First-principles data

r2SCAN+SOC gives substitutional As on the Pt site in Pt2In3 (P-3m1, no. 164) (1 in 12) a near-Fermi-level density of states (DOS, window half-width ≈ 0.4 eV) of 0.248 states/eV per atom.

r2SCAN+D3(BJ)-ATM predicts that a neutral Au vacancy in Ta2Ir2Au (P4/mbm, no. 127) (30-atom cell) has a near-Fermi-level density of states (DOS, window half-width ≈ 0.4 eV) of 0.558 states/eV per atom.

r2SCAN+D3(BJ) predicts that a neutral Hf antisite on the Ti site in Hf2TiTe6 (R-3, no. 148) (36-atom cell) has a near-Fermi-level density of states (DOS, window half-width ≈ 0.4 eV) of 0.311 states/eV per atom.

BEEF-vdW gives a neutral W vacancy (site 3 of 3) in W3MoRu12 (Pmm2) (32-atom cell) a near-Fermi-level density of states (DOS, window half-width ≈ 0.4 eV) of 1.022 states/eV per atom.

HSE06 predicts that substitutional Zn on the Ru site (site 2 of 2) in 9R-BaRuO3 (R-3m, no. 166) (1 in 6) has a near-Fermi-level density of states (DOS, window half-width ≈ 0.4 eV) of 0.381 states/eV per atom.

HSE06 gives substitutional Fe on the Ir site in Zr3Ti2Ir3 (P63/mcm, no. 193) (8.33% Fe) a near-Fermi-level density of states (DOS, window half-width ≈ 0.4 eV) of 0.725 states/eV per atom.

r2SCAN+rVV10 gives a Pt substitutional in alpha-Sn (1 in 32) a near-Fermi-level density of states (DOS, window half-width ≈ 0.4 eV) of 0.238 states/eV per atom.

PBEsol gives the neutral O interstitial in Ti3RuPd4 (P4/mmm, no. 123) (32-atom cell) a near-Fermi-level density of states (DOS, window half-width ≈ 0.4 eV) of 0.572 states/eV per atom.